Computed values

r2SCAN-D4//ωB97X-D3(BJ) run on gas-phase silylation Ir(acac)(CO)2 + Si2Cl6 → Ir(SiCl3)(CO)2 + SiCl3OC(CH3)(CHC(CH3)(O)), acac: acetylacetonate (remark: not checked against measurements; an atom bridges the metal and another atom in the product) finished: heat of reaction ΔH at 298 K = 49.8 kJ/mol
r2SCAN-D4//ωB97X-D3(BJ) run on vapor-phase conversion of WO(C2H5)F3 and Zn(C2H5)2 into WO(C2H5)2F2 and Zn(C2H5)F by exchange of ligands (remark: not checked against measurements) finished: heat of reaction ΔH at 298 K = 24.9 kJ/mol
PW6B95-D3(BJ)//ωB97X-D3(BJ) run on gas-phase reaction Hf(N(CH3)2)3Cp + cyclo[CH2SiH2CH2SiH2] → Hf(CH2SiH2CH2SiH2(cyclo[CHCHCHCHCH]))(N(CH3)2)3, second reactant: a molecular model of a carbosilane ring of two Si; surface modeled: a low-k organosilicate (remark: not checked against measurements) finished: heat of reaction ΔH at 298 K = 54.4 kJ/mol
CCSD(T)//ωB97X-D3(BJ) run on the gas-phase protolysis ScH2Cl + H2 → ScH3 + HCl (remark: the same calculation in ωB97M-V missed its lab check on transition metals' reaction enthalpies) finished: heat of reaction ΔH at 298 K = 223.6 kJ/mol
r2SCAN-D4//ωB97X-D3(BJ) run on Pt(CH3)2(CO)2 + Si2H6 → Pt(SiH3)(CH3)(CO)2 + SiH3CH3 (silylation, gas phase) (remark: not checked against measurements) finished: heat of reaction ΔH at 298 K = -77.4 kJ/mol
r2SCAN-D4//ωB97X-D3(BJ) run on the gas-phase oxidative addition Rh(EtCp) + SiHCl3 → RhH(SiCl3)(EtCp) (remark: the same calculation in ωB97M-V missed its lab check on transition metals' reaction enthalpies; an atom bridges the metal and another atom in the product) finished: heat of reaction ΔH at 298 K = -260.9 kJ/mol
PBE0-D3(BJ)//ωB97X-D3(BJ) run on gas-phase oxygen transfer NbCp(CO)3 + N2O → NbOCp(CO)3 + N2 (remark: the same calculation in ωB97M-V missed its lab check on transition metals' reaction enthalpies) finished: heat of reaction ΔH at 298 K = -305.4 kJ/mol
r2SCAN-D4//ωB97X-D3(BJ) run on gas-phase addition MoO2Cl2 + SiCl(CH3)3 → MoO(Si(CH3)3(O))Cl3 (remark: not checked against measurements) finished: heat of reaction ΔH at 298 K = -35.0 kJ/mol
PBE0-D3(BJ)//ωB97X-D3(BJ) run on gas-phase conversion of RuHF4 to RuH2F3 via protonolysis by H2 with release of HF (remark: the same calculation in ωB97M-V missed its lab check on transition metals' reaction enthalpies; a species has a lower, rearranged form; a species is a high-lying doublet, not what would really form) finished: heat of reaction ΔH at 298 K = 86.5 kJ/mol
CCSD(T)//ωB97X-D3(BJ) run on gas-phase protonolysis of the Rh–Cp bond in CpRh(CO)2 by CH3SH, giving Rh(CH3S)(CO)2 + CpH (remark: the same calculation in ωB97M-V missed its lab check on transition metals' reaction enthalpies) finished: heat of reaction ΔH at 298 K = 108.4 kJ/mol
PBE0-D3(BJ)//ωB97X-D3(BJ) run on gas-phase conversion of W(OH)F5 to W(OH)2F4 via protonolysis by H2O with release of HF (remark: the same calculation in ωB97M-V missed its lab check on transition metals' reaction enthalpies) finished: heat of reaction ΔH at 298 K = 19.1 kJ/mol
CCSD(T)//ωB97X-D3(BJ) run on gas-phase oxidative addition RhCp(CO) + HBr → RhHCpBr(CO) (remark: the same calculation in ωB97M-V missed its lab check on transition metals' reaction enthalpies) finished: heat of reaction ΔH at 298 K = -191.3 kJ/mol
PBE0-D3(BJ)//ωB97X-D3(BJ) run on gas-phase conversion of GeH4 to GeH3NHC(CH3)3 via protonolysis by (CH3)3CNH2 with release of H2 finished: heat of reaction ΔH at 298 K = 17.0 kJ/mol
ωB97M-V//ωB97X-D3(BJ) run on gas-phase oxidative addition Mo(EtCp)2 + SiH4 → MoH(EtCp)2(SiH3) (remark: this method missed its lab check on transition metals' reaction enthalpies) finished: heat of reaction ΔH at 298 K = -137.8 kJ/mol, reaction Gibbs energy Δ_rG at 100 °C and 1 bar = -71.6 kJ/mol, reaction Gibbs energy Δ_rG at 200 °C and 1 bar = -54.1 kJ/mol, reaction Gibbs energy Δ_rG at 300 °C and 1 bar = -36.8 kJ/mol, reaction Gibbs energy Δ_rG at 400 °C and 1 bar = -19.6 kJ/mol
PW6B95-D3(BJ)//ωB97X-D3(BJ) run on the gas-phase ligand exchange Ir(cod)Cp + Al(CH3)3 → Ir(CH3)(cod) + Al(CH3)2Cp, cod: 1,5-cyclooctadiene (remark: not checked against measurements) finished: heat of reaction ΔH at 298 K = 164.2 kJ/mol
CCSD(T)//ωB97X-D3(BJ) run on gas-phase conversion of RuF5 to Ru(CH3CH2O)F4 via protonolysis by CH3CH2OH with release of HF (remark: the same calculation in ωB97M-V missed its lab check on transition metals' reaction enthalpies) finished: heat of reaction ΔH at 298 K = -92.5 kJ/mol